We ran DFT-r2SCAN on the (010) surface of RhTaP [Pnma, orthorhombic] (5.6 Å thick layer) and found that its E_surf is 2.25 J/m^2.